First-principles data

1. amorphous InGaZnO4 of low density (5.24 g/cm³), O atom (bonded to 1 In, 1 Ga and 2 Zn at 1.89 to 2.21 Å), defect-free, quenched sample 1: LAK on r2SCAN geometries (remark: such values missed their lab check; a learned potential made the glass; the sign means little, as η is near 1) C_Q(¹⁷O) 1.57 MHz
2. Rh (space group Fm-3m), freestanding 1.1-nm-thick (111)-oriented thin film, thickness: 5 atomic layers, adsorbate: N (ordered, top side only), coverage: 8 atoms/nm²: r²SCAN (remark: magnetic here, unlike the bulk, perhaps spuriously; functionals differ widely on its moments; the adsorbed layer is unstable against desorbing as molecules) maximum magnetic moment per atomic site 0.46 μB, min. on-site moment μ_min (negative if antiparallel to μ_max) -0.13 μB, Σμ_i over all atoms in the 11-atom cell 0.82 μB
3. gaseous CuCp(OH2)⁻, doublet, in loosely held pieces, anion of: aqua(cyclopentadienyl)copper: ωB97X-D3(BJ) minimum interatomic separation between Cu and C 2.439 Å, Cu–O distance 5.321 Å
4. substitutional P at a site 1.8 Å below the Cu(100) surface: rev-vdW-DF2 (remark: this method missed its lab check on pure metals) substitution energy of P for Cu (P referenced to gas-phase PH3 minus 3/2 H2, Cu to solid Cu) -0.06 eV, energy of segregation from the corresponding site 5.4 Å deep to this site (negative if favorable) 0.16 eV
5. amorphous SiC:H with a hydrogen content of 42 at.% (simulation cell Si40C44H60), reaction Si-CH3 + H2 → Si-H + CH4 of one molecule with one Si-CH3 bond, averaged over 3 representative bonds: PBE0-D3(BJ) on r2SCAN+rVV10 geometries (remark: barely checked against measurements; the glass is a bond-switching model; probably about 0.2 eV too low, to judge by coupled cluster on molecules) barrier height ΔE‡ relative to the infinitely separated molecule and glass 2.89 eV, activation energy relative to the molecule's lowest-energy state next to the bond 2.86 eV
6. F2 adsorbed on Ru(0001)-(2×2)-O with 0.25 ML O in hcp hollows, coverage 0.99 per nm², reacted: split into 2 × F (on Ru), 1 F-F bond opened: rev-vdW-DF2 shortest interfacial F-Ru bond, adsorbate F to substrate Ru 1.93 Å
7. fragmentation of gaseous IrClBr2⁺ to IrClBr⁺ and a neutral Br atom: ωB97M-V//ωB97X-D3(BJ) (remark: not checked against measurements; a ground state's spin is unsure) dissociation energy at 0 K 2.29 eV
8. amorphous SiOCN network in which 11% of the atoms are hydrogen (simulation cell Si40O40N18C10H14), one Ar atom, transition state at the bottleneck of one cell, in a ring of 7 Si, 2 N and 5 O atoms, centered 1.81 Å from the nearest atom of the unperturbed glass, shortest contact Ar–O 2.50 Å: r2SCAN+rVV10 (remark: the glass is a bond-switching model) Bader charge on Ar -0.01 e, max. glass-atom displacement 1.46 Å, E_strain (glass) 1.31 eV
9. the gas-phase reaction SiF3(NC4H8) → SiF3 + NC4H8, NC4H8: pyrrolidino: PBE0-D3(BJ) (remark: not checked against measurements) bond-breaking enthalpy at 298 K 414.0 kJ mol⁻¹, ΔrS(298 K, 1 bar) 174 J/(mol K)
10. NH2 adsorbed on amorphous SiO2 with 2.1 OSiMe3 and 2.1 OH per nm², coverage 0.69 per nm², intact: ωB97M-V//r2SCAN+rVV10 (remark: not checked against measurements; distant slab atoms move, so it may depend on the cell's size; one small patch, and a learned potential made the glass; the surface is metastable, as it has a lower form; at best metastable, as a reacted form is lower in r2SCAN+rVV10) adsorbate binding energy E_b (more negative = stronger binding) -0.55 eV
11. amorphous Ga2O3, O atom (bonded to 3 Ga; 3.36 Å from the defect) at interstitial H (charge +1; as a hydroxyl; nearest metals Ga at 2.3 Å, Ga at 2.4 Å, Ga at 2.5 Å, Ga at 2.7 Å and Ga at 3.1 Å): HSE06 on r2SCAN geometries (remark: such values missed their lab check; a learned potential made the glass) C_Q(¹⁷O) 6.28 MHz
12. gaseous MnF3, name: manganese trifluoride: ωB97M-V//ωB97X-D3(BJ) (remark: not checked against measurements; the double hybrid and the other functionals disagree) vertical IP 12.69 eV
13. gaseous GeH3Me⁺, doublet, in loosely held pieces, cation of: methylgermane: ωB97X-D3(BJ) minimum interatomic separation between Ge and H 1.543 Å, Ge–C distance 1.933 Å
14. pyridine adsorbed on bare cubic TaN(100), distorted, molecular adsorbate, areal density 0.65 nm⁻²: r2SCAN+rVV10 (remark: the thin slab distorts; the surface is metastable, as it has a lower form) shortest interfacial C-Ta bond, adsorbate C to substrate Ta 2.32 Å, shortest interfacial N-Ta bond, adsorbate N to substrate Ta 2.14 Å, maximum adsorption-induced C–C bond length change 0.105 Å, largest C-N bond length change upon adsorption 0.076 Å, largest C-H bond length change upon adsorption 0.011 Å
15. reaction MoH2Cp2* → MoH2(Cp)* + (Cp)* on Mo(110) precovered with 6.8 O per nm², in-plane cell area 1.75 nm²: harmonic transition-state theory on RPBE//rev-vdW-DF2 (remark: may be too fast, as any rise to the separated fragments isn't counted) base-10 logarithm of the forward reaction rate constant in s⁻¹ at 200 °C 10.7, base-10 logarithm of the forward reaction rate constant in s⁻¹ at 300 °C 11.0, base-10 logarithm of the forward reaction rate constant in s⁻¹ at 400 °C 11.3, common logarithm of the reaction probability per surface collision from the gas phase at 300 °C, layer blocking not included -0.8
16. bare W(100), one impact of a neutral 15 eV He atom, incident along the normal, on a line that passes 0.93 Å from W at the top and 1.44 Å from W 1.5 Å below the top, slab at 0 K, depths below the host's highest atom, negative above it: r2SCAN molecular dynamics (remark: one trajectory, not a mean) potential energy gain after 16.4 fs 3.66 eV, potential energy gain after 19.4 fs 6.70 eV, potential energy gain after 32.8 fs 6.86 eV, potential energy gain after 40.3 fs 10.68 eV, potential energy gain after 49.6 fs 1.67 eV, potential energy gain after 60.2 fs 0.98 eV